First-principles data

r2SCAN+U with independent particles and r2SCAN+U's gap, where absorption reaches 1 per μm run on paramelaconite (Cu4O3) (remark: by direct transitions alone, 0.32 eV above the indirect gap) finished: E(α = 1 μm⁻¹) = 1.55 eV
r2SCAN+rVV10 run on As1 Sr2 (space group I4/mmm) finished: magnetic moment per atom = 0.00 Bohr magnetons per atom
r2SCAN+U run on Ba3 Fe2 O9 W1 (space group P6_3mc) finished: shear modulus = 62 GPa, E = 161 GPa
DFT-r2SCAN run on Bi1 Rh1 Te1 (space group P2_13) finished: magnetic moment per atom = 0.00 Bohr magnetons per atom